Mn on C's site in 4H-SiC [P63mc] (on the 2a site with 4 Si neighbours at a mean 1.89 Å) was studied in DD-RSH-CAM, where its shortest Mn–C bond length, q = +3 equals 2.14 Å, its distance of the Mn atom from the lattice site, charge +3 equals 1.19 Å, its shortest Mn–C bond length, q = +2 equals 2.10 Å, its distance of the Mn atom from the lattice site, charge +2 equals 1.41 Å, its shortest Mn–Si bond length, q = +1 equals 2.20 Å and its distance of the Mn atom from the lattice site, charge +1 equals 1.07 Å.